## WZrC (P3m1), on the lattice of TiWC
WC results
density of electronic states g(E) within roughly 0.2 eV on either side of the Fermi level: 0.660 states/eV per atom
Fermi velocity averaged over the Fermi surface: 2.710 10⁵ m/s

## Cu2ScSi2 (I4/mmm)
PBEsol results
density of electronic states g(E) within roughly 0.2 eV on either side of the Fermi level: 0.228 states/eV per atom
polycrystalline shear modulus in the Voigt-Reuss-Hill approximation: 72.63 GPa
polycrystalline Young's modulus (Hill): 184.5 GPa
elastic constant C11: 204.2 GPa
elastic constant C12: 80.24 GPa
elastic constant C13: 99.27 GPa

## TiTaNb2 (Fm-3m)
WC results
density of electronic states g(E) within roughly 0.2 eV on either side of the Fermi level: 1.867 states/eV per atom
Fermi velocity averaged over the Fermi surface: 4.057 10⁵ m/s

## hcp Cd (P63/mmc), +1.5% biaxial strain in the (10-10) plane
PBE results
remark: doubtful
density of electronic states g(E) within roughly 0.2 eV on either side of the Fermi level: 0.283 states/eV per atom
strain-induced change in total energy: 3.356 meV atom⁻¹

## Cu2NbTi (Pmmm)
vdW-DF2 results
density of electronic states g(E) within roughly 0.2 eV on either side of the Fermi level: 1.058 states/eV per atom
Fermi velocity averaged over the Fermi surface: 3.498 10⁵ m/s

## molybdenum diphosphide (P6/mmm)
PBE results
density of electronic states g(E) within roughly 0.2 eV on either side of the Fermi level: 0.640 states/eV per atom
Fermi velocity averaged over the Fermi surface: 5.552 10⁵ m/s

## MoWC (R3m)
PBEsol results
density of electronic states g(E) within roughly 0.2 eV on either side of the Fermi level: 0.483 states/eV per atom
Fermi velocity averaged over the Fermi surface: 5.881 10⁵ m/s
polycrystalline shear modulus in the Voigt-Reuss-Hill approximation: 142.1 GPa
polycrystalline Young's modulus (Hill): 371.2 GPa
elastic constant C11: 519.9 GPa
elastic constant C12: 187.9 GPa

## hcp calcium, started as hcp
LDA results
density of electronic states g(E) within roughly 0.2 eV on either side of the Fermi level: 1.190 states/eV per atom
Fermi velocity averaged over the Fermi surface: 2.844 10⁵ m/s
Drude ħω_p (rms average over x, y and z): 2.846 eV
Drude ħω_p (ab-plane component): 2.596 eV
c-axis unscreened plasma energy: 3.289 eV
⟨ρλ⟩ (orientational average): 22.26 10⁻¹⁶ Ω m²